r²SCAN+rVV10 gives Na2SrCdSb2 (Pmc21) a net magnetization of 0.00 μB/atom.
r²SCAN+rVV10 predicts that hexagonal Na3Bi (P63/mmc) has a net magnetization of 0.00 μB/atom.
r²SCAN+rVV10 gives CsIO3 (I-43m) a net magnetization of 0.00 μB/atom.
r²SCAN predicts that LaTiNbO$_{6}$ (P2$_{1}$/c) has a net magnetization of 0.00 μB/atom.
r²SCAN predicts that RbLaTiO$_{4}$ (P4/nmm) has a net magnetization of 0.00 μB/atom.
r²SCAN+D4 predicts that LiBiS2 (P-3m1) has a net magnetization of 0.00 μB/atom.
r²SCAN predicts that Na$_{3}$Hg$_{3}$Pb$_{2}$Sb (P6$_{3}$/mcm) has a net magnetization of 0.00 μB/atom.
PBEsol predicts that sodium tetrafluoroscandate (NaScF$_{4}$) (P4/nbm) has a net magnetization of 0.00 μB/atom.
r²SCAN+rVV10 gives SrRuP (P4/nmm) a net magnetization of 0.00 μB/atom.
r²SCAN gives hafnium carbodiimide (Hf(CN$_{2}$)$_{2}$) (I4/mmm) a net magnetization of 0.00 μB/atom.
r²SCAN predicts that CdSi(PO4)2 (C2/m) has a net magnetization of 0.00 μB/atom.
r²SCAN+D4 predicts that AuOBr (P21/c) has a net magnetization of 0.00 μB/atom.
PBEsol predicts that Sr2CaHg2 (I4/mmm) has a net magnetization of 0.00 μB/atom.
LDA gives RbTi$_{2}$SbO$_{6}$ (Amm2) a net magnetization of 0.00 μB/atom.
r²SCAN predicts that potassium hexafluoronickelate (K$_{2}$NiF$_{6}$) (Fm-3m) has a net magnetization of 0.00 μB/atom.
r²SCAN+rVV10 gives ordered Rb$_{0.5}$K$_{0.5}$Te (Pmc2$_{1}$) a net magnetization of 0.00 μB/atom.